* (2×1)-reconstructed Si(100) surface with each dimer capped by one OH and one H and all OH on the same side of the row, band of the O-H stretch of OH bonded to Si (one mode per cell) at the reacting site before the step O-H* + SiMe3(NMe2) → O-SiMe3* + HNMe2, cell area 1.2 nm²: rev-vdW-DF2 harmonic frequency ω 3651 1/cm